DFT results

compound  symmetry  case  functional  remark  result
amorphous ternary oxide containing indium and zinc in a mole ratio of 1 to 1  -  In atom (bonded to 5 O at 2.04 to 2.26 Å), quenched, defect-free, sample ID 4  LAK on r²SCAN geometries  such values missed their lab check, which had only other elements; a learned potential made the glass  ¹¹⁵In quadrupolar coupling constant C_Q 114 MHz
gaseous RuO2I⁻  -  singlet, anion of: iododioxoruthenium  ωB97X-D3(BJ)  -  ZPE 0.175 eV
amorphous Ga-Zn oxide (Ga:Zn = 1:2)  -  Zn atom (bonded to 4 O at 1.91 to 2.07 Å), defect-free, quenched sample 2  r²SCAN  such values missed their lab check; a learned potential made the glass  ⁶⁷Zn C_Q -20.4 MHz; quadrupolar asymmetry parameter ηQ 0.73
H2 adsorbed on Mo(321) precovered with 5.4 SiCl per nm²  -  1.11 nm² cell  r²SCAN+rVV10//rev-vdW-DF2  the same calculation in rev-vdW-DF2 missed its lab check on clean surfaces; an adsorbed state may be short-lived; it may split as it lands; the layer is metastable  adsorption energy ΔE_ads (exothermic negative) -0.49 eV; ΔE_ads relative to the clean surface (positive = weaker adsorption) 0.08 eV
RuO₄* dissociation to RuO₃* + O* over the Ru/Si-terminated CsCl-type RuSi(110) slab  -  -  rev-vdW-DF2  this method missed its lab check; the surface itself rearranges; a reactant or product has no intact minimum  ETS − EIS, with the adsorbed reactant as initial state 0.89 eV; apparent activation barrier, referenced to the gas-phase reactant -3.86 eV
clean (010) face of orthorhombic NiSi (Pnma, shortest axis b)  -  reacted XeF2 (split into Xe (on Ni) and 2 × F (on Si)), 0.89 nm⁻² coverage  r²SCAN on r²SCAN+rVV10 geometries  the thin slab distorts; the surface is metastable, as it has a lower form; other products may be lower  work function (WF) of the surface with the adsorbed species 4.75 eV
hydroxylated HfO₂ (monoclinic) (001), 7.6 bridging OH/nm^2  -  reaction O-H* + Ti(OiPr)4 → O-Ti(OiPr)3* + iPrOH (first ligand exchange), surface cell area 1.06 nm²  RPBE//r²SCAN+rVV10  not checked against measurements  pre-reaction adsorption energy, negative when bound 0.84 eV; ΔE_rxn from the separated reactants to the separated products 0.48 eV; ΔE_rxn from the separated reactants to the separated products, at the most favourable site found 0.05 eV; product-complex energy relative to the separated reactants (products adsorbed, not yet desorbed) 1.10 eV; desorption energy of the gas-phase product -0.62 eV
Si(100)-(2×1), with one H on each dimer atom  -  etch step Cl(g) → Cl (on its neighbour Si), with none of the surface's bonds parted (the first reaction of Cl• near the Si-Si back bond of (*Si)2SiCl2; once the site has reacted with 1 HCl), 1.18 nm² cell  HSE06-D3(BJ)//r²SCAN+rVV10  not checked against measurements; a structure isn't fully relaxed; its electronic state is in doubt; without the halogen atom's spin-orbit coupling  reaction energy from the separated reactants to the product -1.39 eV
gas-phase dissociation TaF5(NMe3) → TaF5 + NMe3  -  -  ωB97M-V//ωB97X-D3(BJ)  not checked against measurements  bond dissociation energy at 0 K 1.48 eV
wurtzite gallium nitride  -  vacancy on the Ga sublattice (V_Ga), lowest-energy structure taken separately for each charge  HSE  the spin is unsure; not checked against measurements  change in defect formation energy at -1.5% volumetric strain under hydrostatic deformation, charge state 0 50 meV; change in defect formation energy at +1.5% volumetric strain under hydrostatic deformation, charge state 0 -65 meV; ΔE_form (-2% biaxial strain, (001) plane, q = 0) 42 meV; ΔE_form (+2% biaxial strain, (001) plane, q = 0) -179 meV; strain-induced shift in formation energy for the lowest-energy defect orientation, uniaxial stress along [100], -1% strain, q = 0 13 meV; strain-induced shift in formation energy for the lowest-energy defect orientation, uniaxial stress along [100], +1% strain, q = 0 -26 meV
hexagonal lanthanum oxide  -  Zn at the La position (Zn_La), M_tot = 1 μ_B at q = 0, M_tot = 0 μ_B at q = -1  r²SCAN  the same atoms are lower as another defect; the host also self-traps holes; from an extrapolated curve; such barriers missed their lab check, and real ones can be far lower  classical barrier for hole capture at charge state -1 (configuration-coordinate diagram) 0.10 eV; Marcus activation energy for hole capture by the defect in charge state -1 0.12 eV
amorphous InGaZnO4 with 6.9 OH per nm²  -  C atom (in C2H7InNO; bonded to 3 H and N; one of 2 alike) of the adsorbed product of the step O-In(NMe2)2* + H2O → O-In(NMe2)(OH)* + HNMe2 (earlier: In(NMe2)3 monomer binds at O-H and loses NMe2 as HNMe2), coverage 0.86 per nm²  r²SCAN ΔSCF on r²SCAN+rVV10 geometries  not checked against measurements; one small patch, and a learned potential made the glass; the surface is metastable, as it has a lower form; the product may have lower forms  core-level C 1s binding-energy shift (relative to C bonded to 3 H and N in gaseous In(NMe2)3) -0.19 eV; initial-state part of the C 1s shift (relative to C bonded to 3 H and N in gaseous In(NMe2)3) 0.68 eV; final-state (screening) part of the C 1s shift (relative to C bonded to 3 H and N in gaseous In(NMe2)3) -0.87 eV
gas-phase abstraction Mo(N(CH3)2)4 + H → Mo(CH3NCH2)(N(CH3)2)3 + H2  -  -  transition-state theory with Eckart tunneling on PBE0-D3(BJ)//ωB97X-D3(BJ)  not checked against measurements; in ωB97M-V at 300 °C it's limited by collisions, so only an upper bound; part of the path wasn't followed, so the barrier may be higher; overstated, as the saddle lies below the reactants  log₁₀ of the second-order rate constant (cm³ molecule⁻¹ s⁻¹) in the infinite-pressure limit at 100 °C -8.7; log₁₀ of the second-order rate constant (cm³ molecule⁻¹ s⁻¹) in the infinite-pressure limit at 200 °C -8.6; log₁₀ of the second-order rate constant (cm³ molecule⁻¹ s⁻¹) in the infinite-pressure limit at 300 °C -8.6; log₁₀ of the second-order rate constant (cm³ molecule⁻¹ s⁻¹) in the infinite-pressure limit at 400 °C -8.5
amorphous Ta2O5 with 4.7 OH per nm²  -  reaction OH* + BuPO3H2 → O2P(OH)Bu* + H2O (BuPO3H2 = butylphosphonic acid), 1.27 nm² cell  rev-vdW-DF2//r²SCAN+rVV10  r2SCAN+rVV10 missed its lab check on barriers; a higher saddle may lie on the way; a lower path may exist; one patch of a glass that a learned potential made; the slab has a lower form  Ea from the adsorbed state 0.12 eV; ΔE‡ relative to the separated reactants -1.91 eV
α-quartz silica  -  Al–N defect pair (Al_Si–N_O), charge 0, spin 1, about C1 symmetry, nucleus: Si with 3 O at 1.59 Å and 1 N at 1.77 Å, 1.77 Å from the atom with the most spin  HSE  the isotropic part lacks core polarization  ²⁹Si isotropic hyperfine coupling constant 27.3 MHz; axial component b of the ²⁹Si hyperfine tensor (A∥ = a + 2b) -0.86 MHz
WF₆* + BH₂* → WF₅* + BH₂F* on W(110)  -  -  r²SCAN+rVV10//rev-vdW-DF2  this method puts whole depositions too far uphill; an adsorbed state has a lower form, perhaps behind a barrier  ΔrE for separately adsorbed species -1.80 eV
free pair of neutral chlorine and hafnium atoms  -  pair energy minus the sum of the isolated-atom energies, lowest state found  scalar-relativistic LDA  not checked against measurements; lacks spin-orbit coupling, which matters here  interaction energy at a separation of 1.6 Å 4.229 eV; interaction energy at a separation of 1.8 Å -2.442 eV; interaction energy at a separation of 2 Å -5.097 eV
TiO₂:Ga,Ta (α-PbO₂ type, 4 Ga_Ti + 4 Ta_Ti per 8 f.u.)  -  space group P2/c, lowest-energy configuration sampled, fully relaxed at zero pressure  r²SCAN+rVV10  not checked against measurements; the α-PbO2-type cell's phonons weren't tested  avg. bond distance for Ga 1.982 Å; effective co-ordination number of gallium 5.9; avg. bond distance for Ta 1.972 Å; effective co-ordination number of tantalum 5.6
reaction Cu(hfac)(vtms)* → Cu(vtms)* + hfac* on Al-terminated θ-CuAl2(001)  -  hfac: hexafluoroacetylacetonate, vtms: vinyltrimethylsilane, SiC5H12  harmonic transition-state theory on RPBE//rev-vdW-DF2  the barrier may be too low, as DFT didn't follow the whole path; it probably has a faster way to split  200 °C forward rate constant, log10(k/s⁻¹) 11.9; 300 °C forward rate constant, log10(k/s⁻¹) 12.0; 400 °C forward rate constant, log10(k/s⁻¹) 12.1; log10 of the reaction probability per gas-surface collision at 300 °C 0.0
breaking of the Si-N bond by H₂PO₄⁻(aq) in SiN_x modeled as the cluster Si(NH₂)₂F-NHSiH₃  -  3 added explicit waters, c(etchant) = 1 mol/L, along the associative path  ωB97M-V/SMD//B3LYP-D4  this method missed its lab check; a structure keeps a stray imaginary mode  Eel(product complex) − Eel(separated reactants) -115.2 kJ/mol
wurtzite ZnO  -  (0001) film at -2% biaxial strain, single domain  DFT-LDA  not checked against measurements  C11 223 GPa; C12 146 GPa; C13 135 GPa; C33 283 GPa; C44 34 GPa
the gas-phase ion-pair formation e⁻ + ZnEt(NCO) → Zn(NCO)⁻ + C2H5⁺ + e⁻  -  -  r²SCAN-D4//ωB97X-D3(BJ)  not checked against measurements  0 K thermochemical limit for the reaction 8.98 eV
clean Ru(0001)  -  reaction RuCp2 → C10H9Ru* + H* (by C-H scission; RuCp2 = bis(cyclopentadienyl)ruthenium) at a full inhibitor layer of butanethiol (bound by BuSH → C4H9S* + ½ H2; 5.7 per nm²), less one molecule per cell,, 1.57 nm² surface unit cell  r²SCAN+rVV10  an unconfirmed saddle  Bader charge on the reacting Ru atom in the transition state 0.12 e; Bader charge on the reacting C atom in the transition state -0.22 e; Bader charge on the reacting H atom in the transition state -0.03 e
a-InGaZnO (In:Ga:Zn = 1:3:6)  -  O atom (neighbours Zn at 1.90 Å (which has 3 O), Zn at 1.96 Å (4 O), Zn at 1.97 Å (4 O), Zn at 2.00 Å (4 O); 2.68 Å from the defect) at an O vacancy (charge +2; the missing O was bonded to 1 In and 2 Zn; nearest metals In at 2.1 Å, Zn at 2.3 Å, Zn at 3.0 Å, Ga at 3.3 Å and Zn at 3.4 Å)  LAK ΔSCF on r²SCAN geometries  not checked against measurements; a learned potential made the glass; without the cell's charged background, about 0.2 eV higher per unit of positive charge  ΔEB(O 1s) with respect to the pristine-film O average 0.46 eV
the gas-phase reaction MoOCl4 + SiH(OSiH3)3 → MoH(OSi(OSiH3)3)Cl4  -  second reactant: a molecular model of a hydride; surface modeled: silica  PW6B95-D3(BJ)//ωB97X-D3(BJ) (ωB97X-V for some structures)  not checked against measurements; a species has a lower, rearranged form  ΔH of reaction at 298 K -47.9 kJ/mol
gaseous PbH  -  name: lead monohydride  ωB97X-D3(BJ)  -  R_Pb–H 1.836 Å
ScF₃ (bulk)  Pm-3m  etch reaction ScF3(s) + 3 Hacac(g) → Sc(acac)3(g) + 3 HF(g)  ωB97M-V//r²SCAN+rVV10  only r2SCAN+rVV10 has a lab check's verdict  overall ΔE per removed atom 2.28 eV
the gas-phase abstraction ScCl3 + CH3 → ScCl2 + CH3Cl  -  -  transition-state theory with Eckart tunneling on PBE0-D3(BJ)//ωB97X-D3(BJ)  not checked against measurements; in ωB97M-V at 300 °C it's limited by the products' separation, so only an upper bound  log₁₀ of the second-order rate constant (cm³ molecule⁻¹ s⁻¹) in the infinite-pressure limit at 100 °C -30.2; log₁₀ of the second-order rate constant (cm³ molecule⁻¹ s⁻¹) in the infinite-pressure limit at 200 °C -25.9; log₁₀ of the second-order rate constant (cm³ molecule⁻¹ s⁻¹) in the infinite-pressure limit at 300 °C -23.1; log₁₀ of the second-order rate constant (cm³ molecule⁻¹ s⁻¹) in the infinite-pressure limit at 400 °C -21.1
the gas-phase reaction Al(MeCp)(CH3)2 → AlH(CH3)2 + cyclo[C(CH2)CHCHCHCH]  -  -  transition-state theory on ωB97M-V//PBE0-D3(BJ) with Lindemann falloff  this method missed its lab check on main-group rates; the saddle lies below the separated products; a bond opens before this saddle, over an unknown barrier  log10(k_max / s⁻¹) at 300 °C in 100 Pa N₂, with k_max an upper bound on the rate constant -4.8
a-InGaZnO (In:Ga:Zn = 2:2:1)  -  In atom (with a share of the trapped electrons; neighbours O at 2.13, 2.15, 2.16 and 2.44 Å; nearest metal Ga at 2.69 Å; 3.5 Å from the defect) at interstitial H (charge -1; as a hydroxyl; nearest metals Zn at 2.5 Å, In at 2.6 Å, In at 2.6 Å, Zn at 2.9 Å and Ga at 3.0 Å)  r²SCAN ΔSCF  not checked against measurements; a learned potential made the glass; metals trap two of the electrons, and in HSE06 such forms are almost never as stable as charge +1; includes a lasting rearrangement of the glass; without the cell's charged background, about 0.2 eV higher per unit of positive charge  ΔEB(In 3d) with respect to the pristine-film In average -0.39 eV
isolated Ru adatom on Ti(0001) under 3% biaxial tensile strain  -  -  GGA-PBEsol  the same calculation in r2SCAN+rVV10 missed its lab check on metal adatoms  adatom adsorption energy, E_ads = E(slab+atom) − E(slab) − E(atom) -7.954 eV
Ir(CH₂CHCHCH₂) on the (111) surface of iridium  -  -  rev-vdW-DF2  -  net Bader charge of the adsorbate 0.26 e; work function change upon adsorption at one adsorbate per 1.03 nm² -1.08 eV; wavenumber of the stiffest harmonic adsorbate mode 3114 cm⁻¹